Crystal  Symmetry  System  Theory  Distance between F and its nearest neighbor Al in the +1 charge state [Å]  Distance between F and its nearest neighbor Al in the -1 charge state [Å]
cubic ordered Ga0.875Al0.125As  F-43m, cubic  F interstitial defect, alloy with an ordered atomic arrangement  DD-RSH-CAM  1.74  1.81